Computed values

With r2SCAN+rVV10, we obtain for vanadium manganese oxide (V4Mn5O12) (space group No. 15) an E_form of -2.4 eV atom⁻¹. Calculations on indium ruthenium phosphide (InRu2P) (space group No. 63) with PBEsol yield a DOS within ~0.2 eV of EF of 0.490 states/eV per atom. With SevenNet-l3i5+D3(BJ) (machine-learned potential), we obtain for CB4Cl6O (space group R3m) an E_form of -0.7 eV atom⁻¹. Calculations on the Pu-In compound PuIn3 (space group No. 123) (under biaxial strain of +2.4% in the (001) plane) with HSE06 (remark: not the ground state) yield a DOS within ~0.4 eV of EF of 0.410 states/eV per atom and a maximum local spin moment of 4.968 μ_B. With HISS, we obtain for GaSeTe (space group No. 1) a cell volume per atom of 28 Å³ per atom. Calculations on Fe2RuMn3Ni2 (space group R3m) with r2SCAN (remark: doubtful) yield a DOS within ~0.2 eV of EF of 0.762 states/eV per atom, a spin polarization P close to the Fermi level of -32.92 % and a maximum local spin moment of 3.756 μ_B. With HSE06, we obtain for titanium iron nitride (TiFeN) (space group No. 129) an E_form of -1.2 eV atom⁻¹. With PBEsol, we obtain for La2Se2HF (space group No. 187) a C13 of 46.41 GPa, a C33 of 119.7 GPa, a C44 of 51.20 GPa, a VRH Poisson's ratio of 0.252, a polycrystalline longitudinal sound velocity of 4.823 km s⁻¹ and a polycrystalline transverse sound velocity of 2.776 km s⁻¹.